First-principles data

- rhombohedral Al3Cu4 (R-3, No. 148), (14-50) facet: r²SCAN (remark: on (14−50), nearest to Al) r2SCAN E_act for surface dissociation of N2 (gas-phase initial state) 1.52 eV, r2SCAN transition-state energy for N2 dissociation 1.452 eV
- monoclinic Nb3Ho2Si4 (P21/c, No. 14), (100) facet: r²SCAN (remark: on (100), next to Ho, Nb and Si) r2SCAN E_act for surface dissociation of N2 (gas-phase initial state) 0.10 eV, dissociative chemisorption energy of N2 with fragments on neighbouring sites at the r²SCAN level -2.46 eV
- B19 IrW (Pmma, No. 51), (001) facet: r²SCAN (remark: on (001), next to Ir and W) r2SCAN E_act for surface dissociation of N2 (gas-phase initial state) 0.78 eV, energy barrier for N2 dissociation from the molecularly adsorbed state (r²SCAN) 1.18 eV, r2SCAN transition-state energy for N2 dissociation 0.779 eV, dissociative chemisorption energy of N2 with fragments on neighbouring sites at the r²SCAN level 0.10 eV
- orthorhombic Al6Cu5 (Immm, No. 71), (001) facet: r²SCAN (remark: on (001), nearest to Al) r2SCAN E_act for surface dissociation of N2 (gas-phase initial state) 1.84 eV, dissociative chemisorption energy of N2 with fragments on neighbouring sites at the r²SCAN level 0.22 eV